DFT results

At the r2SCAN ΔSCF on r2SCAN+rVV10 geometries level, a surface Pd atom (bonded to 9 Pd, and to Hf of the adsorbate; level with the adsorbate-free surface's top heavy atom; one of 2 alike) beside intact adsorbed Hf(NMe2)4 on Pd(111) (clean surface) (adsorbed at a surface density of 0.95 × 10¹⁴ per cm²) (remark: its lab check passed, but had no case like this) shows a binding energy of the Pd 3d5/2 photoemission line (zero at the Fermi level, calibrated using one measured line) of 335.35 eV, a Pd 3d5/2 CLS relative to the substrate component of 0.26 eV, an initial-state contribution to the substrate-referenced palladium 3d5/2 binding-energy shift of -0.18 eV and a Pd 3d5/2 final-state shift vs. the substrate line of 0.44 eV.